Calculated properties

| Compound | Space group | Case | experiment | Theory | Result |
|---|---|---|---|---|---|
| Cu3MgV4O14 | P1, triclinic | - | - | r2SCAN+U | mass density 3.64 g/cm^3; signed distance to the hull of all other phases (positive above) 4 meV atom⁻¹ |
| TiTa5C3 | C2/m, monoclinic | - | - | r²SCAN | mass density 13.18 g/cm^3; signed distance to the hull of all other phases (positive above) 115 meV atom⁻¹; cohesive energy Ec 8.07 eV atom⁻¹; Fermi-level density of states 0.42 per eV per atom |
| MgVO3 | Cmcm, orthorhombic | - | - | r2SCAN+U+rVV10 | mass density 2.97 g/cm^3; signed distance to the hull of all other phases (positive above) 24 meV atom⁻¹ |
| Ti4Os3Be | P4/mmm, tetragonal | - | - | r²SCAN | mass density 11.30 g/cm^3; signed distance to the hull of all other phases (positive above) 18 meV atom⁻¹; cohesive energy Ec 6.49 eV atom⁻¹; Fermi-level density of states 0.17 per eV per atom |
| ScMn3Rh3P4 | P-6m2, hexagonal | - | - | r²SCAN | mass density 6.96 g/cm^3; signed distance to the hull of all other phases (positive above) 14 meV atom⁻¹; cohesive energy Ec 4.87 eV atom⁻¹; Fermi-level density of states 0.14 per eV per atom |
| SeS7 | P-1, triclinic | - | - | r2SCAN+rVV10 | mass density 2.38 g/cm^3; signed distance to the hull of all other phases (positive above) 22 meV atom⁻¹; cohesive energy Ec 2.98 eV atom⁻¹ |
| Zr8Bi | Cmcm, orthorhombic | - | - | r²SCAN | mass density 7.38 g/cm^3; signed distance to the hull of all other phases (positive above) 90 meV atom⁻¹; cohesive energy Ec 5.37 eV atom⁻¹; Fermi-level density of states 1.00 per eV per atom |
| NbMnB3 | Cmcm, orthorhombic | - | - | r²SCAN | mass density 6.66 g/cm^3; signed distance to the hull of all other phases (positive above) 3 meV atom⁻¹; cohesive energy Ec 6.27 eV atom⁻¹; Fermi-level density of states 0.27 per eV per atom |
| Cs2PBr5 | I4mm, tetragonal | - | - | r²SCAN | mass density 3.67 g/cm^3; signed distance to the hull of all other phases (positive above) 18 meV atom⁻¹; cohesive energy Ec 2.65 eV atom⁻¹ |
| cristobalite-like BPO4 | - | - | density 2.81 g/cm³ | r²SCAN | mass density 2.79 g/cm^3; signed distance to the hull of all other phases (positive above) -185 meV atom⁻¹; cohesive energy Ec 5.97 eV atom⁻¹ |
| Mg3(BO3)F3 | P63/m, hexagonal | - | density 2.96 g/cm³ (nocerine) | r2SCAN+rVV10 | mass density 3.05 g/cm^3; signed distance to the hull of all other phases (positive above) -18 meV atom⁻¹; cohesive energy Ec 5.68 eV atom⁻¹ |
| Tm6IO12 | R-3, rhombohedral | - | - | r²SCAN | mass density 8.90 g/cm^3; signed distance to the hull of all other phases (positive above) -31 meV atom⁻¹; Fermi-level density of states 0.03 per eV per atom |
| Rh3Zn5 | Cmmm, orthorhombic | - | - | r²SCAN | mass density 9.86 g/cm^3; signed distance to the hull of all other phases (positive above) 3 meV atom⁻¹; cohesive energy Ec 3.39 eV atom⁻¹; Fermi-level density of states 0.25 per eV per atom |
| MgNi2O3 | P-3m1 | - | - | r²SCAN | mass density 5.76 g/cm^3; signed distance to the hull of all other phases (positive above) 20 meV atom⁻¹; cohesive energy Ec 5.02 eV atom⁻¹ |
| Zr2AlSb3 | P-4m2, tetragonal | - | - | vdW-DF-cx | mass density 7.16 g/cm^3; signed distance to the hull of all other phases (positive above) -17 meV atom⁻¹; Fermi-level density of states 0.36 per eV per atom |
| LiVF5·H2O | C2, monoclinic | - | - | r2SCAN+U | mass density 2.50 g/cm^3; signed distance to the hull of all other phases (positive above) 48 meV atom⁻¹ |
| chalcopyrite AgGaSe2 | - | - | density 5.84 g/cm³ (chalcopyrite, X-ray), cohesive energy 3.651 eV per atom (mass spectrometry) | r²SCAN | mass density 5.60 g/cm^3; signed distance to the hull of all other phases (positive above) -40 meV atom⁻¹; cohesive energy Ec 3.23 eV atom⁻¹ |
| MgMn6P4 | P-6m2, hexagonal | - | - | r²SCAN | mass density 5.62 g/cm^3; signed distance to the hull of all other phases (positive above) 25 meV atom⁻¹; cohesive energy Ec 3.72 eV atom⁻¹; Fermi-level density of states 0.41 per eV per atom |
| Na2Sc2Sb2O | I4/mmm | - | - | r²SCAN | mass density 4.16 g/cm^3; signed distance to the hull of all other phases (positive above) 20 meV atom⁻¹; cohesive energy Ec 4.14 eV atom⁻¹ |
| SiSe | Pnma, orthorhombic | - | - | r2SCAN+rVV10 | mass density 4.06 g/cm^3; signed distance to the hull of all other phases (positive above) 404 meV atom⁻¹; cohesive energy Ec 3.73 eV atom⁻¹ |
| Cs3YF6 | I4/mmm, tetragonal | - | - | r²SCAN | mass density 3.95 g/cm^3; signed distance to the hull of all other phases (positive above) 82 meV atom⁻¹; cohesive energy Ec 4.64 eV atom⁻¹ |
| KMn3S6 | P-3m1, trigonal | - | - | r2SCAN+rVV10 | mass density 3.50 g/cm^3; signed distance to the hull of all other phases (positive above) 76 meV atom⁻¹; cohesive energy Ec 3.86 eV atom⁻¹; Fermi-level density of states 0.36 per eV per atom |
| Ca5B4SeO14 | P4/mnc, tetragonal | - | - | r²SCAN | mass density 3.46 g/cm^3; signed distance to the hull of all other phases (positive above) 81 meV atom⁻¹; cohesive energy Ec 5.90 eV atom⁻¹ |
| CaPtIn2 | Cmcm | - | - | r²SCAN | mass density 8.52 g/cm^3; signed distance to the hull of all other phases (positive above) -52 meV atom⁻¹; cohesive energy Ec 3.96 eV atom⁻¹; Fermi-level density of states 0.40 per eV per atom |
| MnCoSb | P63/mmc, hexagonal | spin-unpolarized | - | r²SCAN | mass density 9.76 g/cm^3; cohesive energy Ec 2.95 eV atom⁻¹; Fermi-level density of states 2.087 per eV per atom |
| P2-NaCoO2 | - | - | - | r2SCAN+rVV10 | mass density 5.12 g/cm^3; signed distance to the hull of all other phases (positive above) 14 meV atom⁻¹; cohesive energy Ec 4.57 eV atom⁻¹ |
| potassium struvite (KMgPO4·6H2O) | - | - | - | r²SCAN | mass density 1.91 g/cm^3; signed distance to the hull of all other phases (positive above) -6 meV atom⁻¹; cohesive energy Ec 4.02 eV atom⁻¹ |
| HgCd2Se2S | Cmc21 | - | - | r2SCAN+rVV10 | mass density 6.21 g/cm^3; signed distance to the hull of all other phases (positive above) 29 meV atom⁻¹; cohesive energy Ec 2.53 eV atom⁻¹ |
| Tl3PmS3 | P21/m | - | - | r2SCAN+rVV10 | mass density 6.85 g/cm^3; signed distance to the hull of all other phases (positive above) -1 meV atom⁻¹ |
| half-Heusler TiPtSn | - | - | - | r²SCAN | mass density 10.13 g/cm^3; signed distance to the hull of all other phases (positive above) -257 meV atom⁻¹; cohesive energy Ec 5.45 eV atom⁻¹ |
| CdAsP | I212121, orthorhombic | - | - | r²SCAN | mass density 5.06 g/cm^3; signed distance to the hull of all other phases (positive above) 30 meV atom⁻¹; cohesive energy Ec 2.59 eV atom⁻¹ |
| Ga(SH)S | Pna21, orthorhombic | - | - | r²SCAN | mass density 2.86 g/cm^3; signed distance to the hull of all other phases (positive above) 8 meV atom⁻¹; cohesive energy Ec 3.33 eV atom⁻¹ |